We ran LAK on r²SCAN geometries on a Ga atom (bonded to 4 O; 3.61 Å from the defect) at interstitial H (charge +1; as a hydroxyl; nearest metals Ga at 2.4 Å, Zn at 2.6 Å, Ga at 2.6 Å, Zn at 3.1 Å and Ga at 3.1 Å) in amorphous GaZnO_x (Ga/Zn = 5/1) (remark: such values missed their lab check; a learned potential made the glass; includes a lasting rearrangement of the glass) and found that its quadrupole coupling C_Q of ⁷¹Ga is 12.9 MHz.
When a Ga atom (bonded to 4 O; 2.43 Å from the defect) at interstitial H (charge +1; as a hydroxyl; nearest metals Ga at 2.4 Å, Zn at 2.5 Å, Zn at 2.6 Å, Ga at 2.8 Å and Ga at 3.1 Å) in amorphous Ga-Zn oxide (Ga:Zn = 2:1) is calculated with LAK on r²SCAN geometries (remark: such values missed their lab check; a learned potential made the glass), the quadrupole coupling C_Q of ⁷¹Ga is -18.5 MHz.
When a Ga atom (bonded to 4 O; 2.66 Å from the defect) at interstitial H (charge -1; as a hydroxyl; nearest metals Ga at 2.4 Å, Ga at 2.5 Å, Ga at 2.7 Å, Ga at 2.7 Å and Ga at 2.8 Å) in amorphous Ga2O3 is calculated with HSE06 on r²SCAN geometries (remark: such values missed their lab check; a learned potential made the glass; metals trap two of the electrons), the quadrupole coupling C_Q of ⁷¹Ga is -15.2 MHz.
When a Ga atom (bonded to 5 O at 1.88 to 2.06 Å) in amorphous In-Ga oxide (In:Ga = 2:1) (defect-free, quenched sample 4) is calculated with LAK on r²SCAN geometries (remark: such values missed their lab check; a learned potential made the glass), the quadrupole coupling C_Q of ⁷¹Ga is -23.9 MHz.
When a Ga atom (bonded to 4 O; 3.85 Å from the defect) at interstitial H (charge -1; as a hydroxyl; nearest metals Ga at 2.3 Å, Ga at 2.6 Å, Zn at 2.6 Å, Ga at 2.7 Å and In at 2.9 Å) in amorphous In-Ga-Zn oxide (In:Ga:Zn = 3:2:1) is calculated with HSE06 on r²SCAN geometries (remark: such values missed their lab check; a learned potential made the glass; it may ionize in a larger cell; metals trap two of the electrons, and in HSE06 such forms are almost never as stable as charge +1), the quadrupole coupling C_Q of ⁷¹Ga is 12.1 MHz.
When a Ga atom (bonded to 4 O; 3.84 Å from the defect) at an O vacancy (charge 0; the missing O was bonded to 3 Ga; nearest metals Ga at 1.5 Å, In at 2.2 Å, Ga at 2.8 Å, Ga at 2.9 Å and Ga at 3.4 Å) in amorphous InGaO_x (In/Ga = 1/2) is calculated with DFT (r2SCAN) (remark: such values missed their lab check; a learned potential made the glass), the quadrupole coupling C_Q of ⁷¹Ga is 17.1 MHz and the field-gradient asymmetry η is 0.69.
We ran HSE06 on r²SCAN geometries on a Ga atom (bonded to 4 O; 3.83 Å from the defect) at interstitial H (charge -1; as a hydroxyl; nearest metals Ga at 2.3 Å, Ga at 2.5 Å, Ga at 2.5 Å, Ga at 2.9 Å and In at 3.3 Å) in amorphous In-Ga-Zn oxide (In:Ga:Zn = 1:4:1) (remark: such values missed their lab check; a learned potential made the glass; metals trap two of the electrons, and in HSE06 such forms are almost never as stable as charge +1; includes a lasting rearrangement of the glass) and found that its quadrupole coupling C_Q of ⁷¹Ga is 6.8 MHz.
We ran DFT (r2SCAN) on a Ga atom (bonded to 4 O; 2.94 Å from the defect) at an O vacancy (charge +2; the missing O was bonded to 2 Ga and 1 Zn; nearest metals Zn at 2.5 Å, Ga at 2.9 Å, Ga at 2.9 Å, Zn at 2.9 Å and Ga at 3.1 Å) in amorphous GaZnO_x (Ga/Zn = 1/1) (remark: such values missed their lab check; a learned potential made the glass; includes a lasting rearrangement of the glass) and found that its quadrupole coupling C_Q of ⁷¹Ga is -33.8 MHz and its field-gradient asymmetry η is 0.88.